Task: estimate the DFT-HSE06 result for O on N's site next to a vacancy of N in Si2N2O (Cmc21) (charge +1, spin 1/2, about C1 symmetry, nucleus: Si with 1 O at 1.63 Å and 1 N at 1.74 Å, 2.56 Å from the atom with the most spin) (remark: this charge is never the stable one).
Answer: N↑ − N↓ in the atom's Voronoi cell 0.227 electrons, integrated s spin density inside the atomic PAW sphere -0.004 electrons, PAW-sphere p spin population of the atom 0.068 electrons and d contribution to the site's PAW-sphere spin magnetisation 0.026 electrons

Task: estimate the rev-vdW-DF2//r²SCAN+rVV10 result for HF on clean MgO(100) (coverage 0.71 per nm², reacted: split into F (on Mg) and H (on O), 1 F-H bond opened) (remark: not checked against measurements).
Answer: E_ads for reactive adsorption from the gas phase (negative if exothermic) -0.98 eV

Task: estimate the harmonic transition-state theory on optB88-vdW//rev-vdW-DF2 result for the elementary step CH3CH* → CH3C* + H* at the Co/Si-terminated (110) surface of CoSi2 (remark: the same calculation in rev-vdW-DF2 missed its lab check on barriers; a much lower path may exist).
Answer: decadic logarithm of the forward rate coefficient in s⁻¹ at 200 °C 0.5, decadic logarithm of the forward rate coefficient in s⁻¹ at 300 °C 2.8, decadic logarithm of the forward rate coefficient in s⁻¹ at 400 °C 4.4 and log10(k_rev/s⁻¹) at 300 °C, per site at unit coverages 5.4

Q: What does DFT-r2SCAN give for non-polar orthorhombic (Pbcn) HfO2 with Zn on 9.38% of the cation sites and compensating vacancies on 4.69% of the O sites (stress-free, one quasi-random Hf29Zn3O61 cell) (remark: not checked against measurements)?
A: The shortest pseudocubic lattice parameter is 4.905 Å, the middle pseudocubic lattice parameter is 5.223 Å and the largest of the three pseudocubic cell lengths is 5.729 Å.

Q: What does optB88-vdW//rev-vdW-DF2 give for CH3CHCH2* → CH3CCH2* + H* on the N-terminated ε-TaN(10-11) surface (remark: the same calculation in rev-vdW-DF2 missed its lab check)?
A: The transition-state energy relative to the adsorbed reactant is 0.77 eV and the E_TS relative to the gas-phase reactant is -1.28 eV.

Q: What does DFT-r2SCAN give for Ca-Ta co-doped wurtzite AlN with 8.33% Ca and 4.17% Ta on the cation sites (stress-free, one quasi-random Al42Ca4Ta2N48 cell) (remark: the same calculation in r2SCAN+rVV10 missed its lab check)?
A: The thickness-mode electromechanical coupling coefficient kt² is 8.8 %.

Task: estimate the rev-vdW-DF2 result for solid Mo(C9H15N2Si)2O2 (C9H15N2Si has SMILES Cc1cccc([N-][Si](C)(C)C)n1) (molecular crystal, space group P21/c, 4 formula units per primitive cell).
Answer: mass per unit volume 1.460 g cm⁻³ and lattice repeat distance along the unique axis 11.610 Å

Task: estimate the DFT-r2SCAN result for substitutional carbon on the silicon site complexed with an oxygen interstitial defect in beta-silicon nitride (P6_3/m) (charge -2, atom: N with 1 C at 1.43 Å and 2 Si at 1.77 to 1.79 Å, 1.4 Å from the defect).
Answer: ground-state q_Bader(N) -1.85 e and change in N Bader charge relative to the perfect crystal 0.46 e

Task: estimate the DFT-HSE06 result for substitutional phosphorus on the oxygen site in corundum (alumina) (charge 0, spin 1/2, about C2 symmetry, nucleus: Al with 6 O at 1.86 to 1.97 Å, 4.71 Å from the atom with the most spin, mean of 2 alike).
Answer: aluminum-27 nuclear quadrupole coupling eQV_zz/h 1.97 MHz, nuclear quadrupole coupling asymmetry η 0.27, N↑ − N↓ in the atom's Voronoi cell 0.005 electrons, integrated s spin density inside the atomic PAW sphere 0.001 electrons, PAW-sphere p spin population of the atom 0.002 electrons and d contribution to the site's PAW-sphere spin magnetisation 0.001 electrons

Q: What does r²SCAN-D4//PBE0-D3(BJ) give for the gas-phase reaction Ti(NHtBu)(NMe2)3 → Ti(NH2)(NMe2)3 + Me2C=CH2 (remark: not checked against measurements)?
A: The enthalpy change of the reaction at 298 K is 69.2 kJ/mol.

Q: What does harmonic transition-state theory on RPBE//rev-vdW-DF2 give for CH3C(CH)O* + O* → CH3C(C)O* + OH* on Ni(111)?
A: The log10 of the forward reaction rate per site in s⁻¹ at unit coverages and 200 °C is -0.6, the log10 of the forward reaction rate per site in s⁻¹ at unit coverages and 300 °C is 1.8, the log10 of the forward reaction rate per site in s⁻¹ at unit coverages and 400 °C is 3.5 and the log10(k_rev/s⁻¹) at 300 °C, per site at unit coverages is 3.4.

Task: estimate the DFT-r2SCAN result for antiperovskite CdNi3N (r2SCAN structure).
Answer: v_F (Fermi-surface average) 3.51 ×10⁵ m/s

Task: estimate the r²SCAN ΔSCF on r²SCAN+rVV10 geometries result for a C atom (bonded to 2 H and 2 C; the higher in binding energy of 2 such; one of 2 alike) of gaseous hexane (isolated molecule).
Answer: C 1s core ionization energy (vacuum-level reference, calibrated using one measured peak) 290.41 eV, C 1s binding energy shift relative to C bonded to 4 H in gas-phase CH4 -0.43 eV, initial-state contribution to the C 1s core-level shift relative to C bonded to 4 H in gas-phase CH4 0.36 eV and final-state term of ΔBE(C 1s) vs. gas-phase CH4 (reference C bonded to 4 H) -0.79 eV

Task: estimate the ωB97M-V//PBE0-D3(BJ) result for the gas-phase reaction SiH3(Me-amd) → SiH2(Me-amd) + H (Me-amd: N,N'-dimethylacetamidinato).
Answer: BDE_298 385.3 kJ/mol, G(products) − G(reactants) at 298 K and 1 bar 348 kJ/mol, G(products) − G(reactants) at 500 K and 1 bar 322 kJ/mol and G(products) − G(reactants) at 700 K and 1 bar 296 kJ/mol

Task: estimate the one-shot HSE06 on r²SCAN+rVV10 orbitals and geometries result for an unsupported (110) nanosheet comprising 3 cationic layers of m-Hf0.5Zr0.5O2 (P21/c) (Hf and Zr in alternate planes, bare) (remark: not checked against measurements; it may have no barrier to the lower form; only metastable; the k-mesh can miss a band edge).
Answer: ionization potential (IP) at the face with the higher vacuum level 6.16 eV, ionization potential (IP) at the face with the lower vacuum level 6.11 eV, electron affinity (EA) at the higher-vacuum-level face 1.62 eV, E_vac − E_CBM on the side where the vacuum level is lower 1.58 eV and computed band gap E_g (counting any surface states) 4.5 eV

Task: estimate the transition-state theory on HSE06-D3(BJ)//r²SCAN+rVV10 result for the reaction O-H* + MoO2Cl2 → O-MoOCl2(OH)* on 4H-SiC(0001), with one OH on each top Si atom (0.98 nm² cell, gas at 10 Pa) (remark: r2SCAN+rVV10 missed its lab check on sticking probabilities; a higher saddle may lie on the way; a lower path may exist; an unconfirmed saddle; on the hexagonally stacked one of this polytype's two terraces; with estimated vibrations).
Answer: log10(k/s⁻¹) from the adsorbed state at 250 °C -4.6

Q: What does ωB97M-V/SMD//B3LYP-D4 give for the second transition state in the aqueous cleavage of the Si-N bond of Si(OSiH3)2(OH)-NHSiH3 (a cluster model of silicon oxynitride) by F⁻ (3 further explicit waters, etchant at 1 mol/L, associative path; at this point: H transfer)?
A: The Wiberg bond order (WBO) of the silicon–nitrogen bond to the leaving group is 0.50, the q_IAO(central Si) is 1.86 e and the intrinsic atomic orbital (IAO) charge of the departing nitrogen is -1.05 e.

Task: estimate the ωB97X-D3(BJ) result for the gas-phase reaction MoOCl4 + SiF(OH)(OSiH3)2 → Mo(OSiF(OSiH3)2)(OH)Cl4 (second reactant: a molecular model of a silanol beside a fluoride; surface modeled: silica).
Answer: Hirshfeld partial charge on the Mo atom of the first reactant 0.82 e, d(H–O) of the reacting bond in the second reactant 0.96 Å and H-O Mayer BO (reacting bond, reactant 2) 0.93

Q: What does DFT-r2SCAN give for an O atom (bonded to 1 In and 2 Ga; to 1 In, 1 Ga and 1 Zn without the defect; 2.66 Å from the defect) at an O vacancy holding two H (charge 0; as two H on metals; the missing O was bonded to 2 In and 2 Zn; nearest metals Zn at 1.9 Å, In at 2.2 Å, Zn at 2.5 Å, In at 2.5 Å and Zn at 3.0 Å) in a-In–Ga–Zn–O with cation ratio In:Ga:Zn = 3:1:1 (remark: such values missed their lab check; a learned potential made the glass)?
A: The C_Q (e²qQ/h) of ¹⁷O is 5.59 MHz and the asymmetry parameter of the nuclear quadrupole interaction is 0.38.

Q: What does HSE06 + Boltzmann transport with a constant mean free path give for YB12 (yttrium dodecaboride) (Fm-3m) (r2SCAN structure) (remark: not checked against measurements)?
A: The three-axis average of the transverse orbital MR at a field-mean free path product of 100 T nm is 0.31 %, the three-axis average of the transverse orbital MR at a field-mean free path product of 1000 T nm is 14 %, the ordinary (orbital) longitudinal magnetoresistance averaged over three axes at a field–mean-free-path product of 100 T nm is 0.16 % and the ordinary (orbital) longitudinal magnetoresistance averaged over three axes at a field–mean-free-path product of 1000 T nm is 5.4 %.

Task: estimate the r²SCAN-D4/SMD//B3LYP-D4 result for the rupture of the Si–N linkage of Si(NHSiH3)F2–NHSiH3 (a molecular model of silicon nitride) on reaction with the F⁻ ion in water (3 further explicit waters, etchant at 1 mol/L, associative path) (remark: this method missed its lab check; the change with temperature is unreliable; ωB97M-V's Si-N barriers are far below those from measured etch rates).
Answer: per-bond log10 TST rate (rate in s⁻¹) for 1 M etchant at T = 80 °C 3.9

Task: estimate the rev-vdW-DF2//PBE0-D3(BJ) result for the gas-phase reaction SiH3Br → SiHBr + H2 (remark: the same calculation in ωB97M-V missed its lab check on main-group barriers).
Answer: activation enthalpy of an individual reaction step at 298 K 224.8 kJ/mol

Task: estimate the rev-vdW-DF2 result for adsorbed CO on the (110) surface of molybdenum (1.12 nm² cell) (remark: a forced packing, past saturation; lies above a mixture of thinner and denser layers in rev-vdW-DF2).
Answer: φ (coverage 15.2 nm⁻²) 6.94 eV and average net Bader charge on each adsorbate at 15.2 nm^-2 -0.35 e

Task: estimate the r²SCAN+rVV10 result for the reaction Hf-O + H2 → Hf-H + H-O of one molecule with one Hf-O bond in HfO2 in the amorphous state (at one 2 Å bond picked as typical, with the attacked Hf bonded to 5 O, and the leaving O to 4 Hf at angles of 102°, 108° and 123° to the bond) (remark: barely checked against measurements; a learned potential made the glass; other bonds change too; probably about 0.2 eV too low, to judge by coupled cluster on molecules; the search is unsure in glasses with a metal; the attacked bond doesn't fully break; a higher saddle may lie on the way).
Answer: transition state energy E_TS (referenced to the free gas and pristine glass) 1.97 eV

Task: estimate the HSE06 on r²SCAN geometries result for glide on (10-10) with slip vector 1/3[-12-10] in AlN (aluminum nitride) (P6_3mc) (between atomic planes 0.90 Å apart, between its closer planes) (remark: not checked against measurements).
Answer: unstable SFE with both in-plane and out-of-plane relaxation 3858 mJ/m²

Task: estimate the LDA on r²SCAN+rVV10 geometries result for an unsupported (-111) nanosheet comprising 6 cationic layers of m-Hf0.5Zr0.5O2 (P21/c) (Hf and Zr in alternate planes, bare, doped with 1 Ge for Hf per 44 Å² cell, dopants in the outermost cation layer) (remark: the same calculation in r2SCAN+rVV10 missed its lab check).
Answer: segregation energy from the film's middle (negative if favorable) -0.544 eV per Ge

Task: estimate the PBE0-D3(BJ)//ωB97X-D3(BJ) result for gaseous HBr (name: hydrogen bromide) (remark: not checked against measurements).
Answer: adiabatic IE 11.49 eV

Q: What does rev-vdW-DF2//r²SCAN+rVV10 give for (3-aminopropyl)triethoxysilane adsorbed on α-cristobalite SiO2(101) with 2.4 OSiMe3 and 2.4 OH per nm² (coverage 0.61 per nm², intact) (remark: not checked against measurements; one of several forms of this termination)?
A: The binding energy to the surface (negative if bound) is -1.32 eV.

Task: estimate the HSE06 on r²SCAN geometries result for an O atom (bonded to 3 Ga; 3.81 Å from the defect) at an O vacancy (charge +2; the missing O was bonded to 3 Ga; nearest metals Ga at 1.9 Å, Ga at 2.1 Å, Ga at 2.3 Å, Ga at 3.0 Å and Ga at 3.1 Å) in Ga2O3 in the amorphous state (remark: such values missed their lab check; a learned potential made the glass; includes a lasting rearrangement of the glass).
Answer: C_Q (e²qQ/h) of ¹⁷O 5.49 MHz

Task: estimate the PBE0-D3(BJ)//ωB97X-D3(BJ) result for gaseous BH(AsH3) (name: (arsine)hydridoboron) (remark: a ground state's spin is unsure; a species has a lower, rearranged form; the neutral has a lower form).
Answer: triplet-to-singlet electronic energy change 0.25 eV

Task: estimate the LC-ωPBE result for a Si dangling bond backed by two O and one Si near the SiO2/Si(110) interface (1.4 Å into the amorphous SiO2 from interface 1, total charge 0, reaction: Si• + H2O → Si-OH + H) (remark: one path at one site in one model; the released atom ends up bonded, not free; an end point may not be fully relaxed; more than one step, with one saddle converged; the path dips below its start; not checked against measurements).
Answer: forward barrier height 0.63 eV

Task: estimate the PBEsol + Landauer transport result for the Σ3 (22-1)/(001)[1-10] asymmetric tilt grain boundary in L12 Al3Sc (remark: the same calculation in r2SCAN missed its lab check on pure metals' clean boundaries).
Answer: ASR (area-specific resistance) 1.39 fΩ m², R̄ (incident from (22-1) grain) 43.1 %, R̄ (incident from (001) grain) 45.2 % and conductance per area from the Landauer formula 0.3186 ×10¹⁵ S/m²